DFT results

We ran DD-RSH-CAM on Ge_Si in alpha-quartz silicon dioxide (remark: the host's gap may be too wide) and found that its trap level Et − Ev (2-/0) is 9.10 eV and its trap depth Ec − Et (2-/0) is 1.82 eV.
We ran RPBE//rev-vdW-DF2 on the elementary step CH2CHCH* → CHCHCH* + H* at the Al/Co-terminated (110) surface of CoAl and found that its activation energy (Ea) relative to the adsorbed reactant state is 0.54 eV.
When a surface Al atom (bonded to 6 Al, and to Cl and Mo of the adsorbate; 0.4 Å above the adsorbate-free surface's top heavy atom) beside intact adsorbed MoO2Cl2 on clean (111) surface of aluminum (coverage 0.91 × 10¹⁴ cm⁻²) is calculated with PBEsol ΔSCF on r2SCAN+rVV10 geometries (remark: its lab check passed, but had no case like this; partly dissociated, with a bond stretched by over 18%; at best metastable, as a reacted form is lower), the Al 2p3/2 core-level binding energy (CLBE, Fermi-level reference, aligned to one measured peak) is 73.12 eV and the EB(Al 2p3/2) − EB(substrate Al 2p3/2) is 0.48 eV.
We ran LDA on a parallel WS2 bilayer whose stacking order changes from AbA BcB to AbA CaC as one layer slides over the other (site letters run upward through the stack, cations lowercase and anions uppercase) (remark: not checked against measurements; the LDA lacks long-range dispersion) and found that its energy per unit area required to separate the layers is 12.16 meV/Å².
We ran HSE06 on r2SCAN geometries on an O atom (bonded to 1 In and 2 Ga at 1.87 to 2.11 Å) in non-crystalline In-Ga oxide of metal composition In:Ga = 1:5 (defect-free, melt-quenched sample 2) (remark: such values missed their lab check; a learned potential made the glass) and found that its ¹⁷O quadrupolar coupling constant C_Q is 5.92 MHz.
We ran r²SCAN on the 13 non-hydroxyl O atoms (those within 4 Å of the defect) at interstitial H (charge +1; as a hydroxyl; nearest metals In at 2.6 Å, Zn at 2.6 Å, In at 2.7 Å, In at 2.9 Å and In at 3.0 Å) in amorphous In-Zn oxide (In:Zn = 1:1) (remark: not checked against measurements; a learned potential made the glass; includes a lasting rearrangement of the glass; without the cell's charged background, about 0.2 eV higher per unit of positive charge) and found that its mean initial-state chemical shift in O 1s binding energy with respect to the same sites in the defect-free host is 0.09 eV.
When a C atom (in C2H3O2; bonded to 2 O and C) of reacted acetic acid (split into C2H3O2 (on Mg) and H (on O)) on clean (100)-oriented MgO surface (coverage 0.71 × 10¹⁴ cm⁻²) is calculated with r2SCAN on r2SCAN+rVV10 geometries (remark: other products may be lower), the atoms-in-molecules (AIM) charge on C in the ground state is 1.67 e.
When perovskite (SrTiO3)_8 containing 2 Sr-site La and 2 Ti-site Sc (a single unstressed quasirandom cell of Cc symmetry, pseudocubic lattice parameters a ≤ b ≤ c) is calculated with r2SCAN+rVV10 (remark: not checked against measurements; the cell is polar, so this may be a frozen ferroelectric's response; omits the quantum motion that keeps real SrTiO3 non-polar; includes local shifts around the defects), the ionic dipole moment per unit volume from formal charges is 16.3 μC cm⁻².
When Ti_Si–V_Si in 4H-silicon carbide (4H polytype, charge -3, spin 1/2, on the hexagonal site of Si and the quasi-cubic site of Si, about C1 symmetry, nucleus: C with 4 Si at 1.88 to 1.91 Å, 2.91 Å from the atom with the most spin) is calculated with HSE06, the smallest-magnitude principal value of the ¹³C hyperfine tensor is 9.85 MHz, the middle principal component of the carbon-13 HFC tensor (ordered by magnitude) is 10.1 MHz, the ¹³C hyperfine tensor eigenvalue with the largest absolute value is 25.8 MHz and the core polarisation term of the ¹³C isotropic HFCC is -5.52 MHz.
We ran rev-vdW-DF2 on Ni(CH2CHCH2)(CH2CHCH) adsorbed on NiAl(110) exposing both Al and Ni atoms (remark: this method missed its lab check) and found that its formation energy referenced to solid Ni and gas-phase CH4 and H2 is 6.18 eV.
We ran rev-vdW-DF2 on the reaction Ir(C2H4)2(acac)(g) → Ir(s) + 2 C2H4(g) + 3/2 C2H2(g) + 2 CO(g) + 2 H2(g) (acac: acetylacetonate) (remark: this method missed its lab check, putting depositions too far uphill) and found that its electronic energy change of the reaction, ΔE is 6.45 eV, its Gibbs reaction energy at 200 °C, all gases at 1 bar each is 1.00 eV, its Gibbs reaction energy at 300 °C, all gases at 1 bar each is 0.03 eV and its Gibbs reaction energy at 400 °C, all gases at 1 bar each is -0.94 eV.
We ran r²SCAN on tetragonal ZrO2:Ge (P42/nmc, Ge at 6.25% of cations) (Zr30Ge2O64 SQS supercell, one configuration, matched to the polar phase's (001) plane at -3% biaxial strain, own lowest-energy orientation) (remark: not checked against measurements; the tetragonal cell is distorted, and is tetragonal only on average) and found that its one third of the trace of the optical dielectric tensor is 4.95.